Formula & System & Theory & Remark & Lattice thermal conductivity at room temperature with a boundary scattering length of 20 nm [W/m·K] & Lattice thermal conductivity at room temperature with a boundary scattering length of 100 nm [W/m·K] & Lattice thermal conductivity at room temperature with a boundary scattering length of 1000 nm [W/m·K] \\
\hline
α-aluminum oxide & Ga substituting for Al (Ga$_\text{Al}$), orientationally averaged, 1×10²⁰ cm⁻³ defects in the -2 charge state, Ga displaced from the lattice site on relaxation, without phonon–carrier scattering & PBEsol (partly with r2SCAN force constants) + T-matrix and Boltzmann transport & the same calculation in r2SCAN missed its lab check on dopants that give free carriers; the defect's scattering is probably a little low; may not be converged in the phonon mesh & 9.77 & 14.7 & 20.7 \\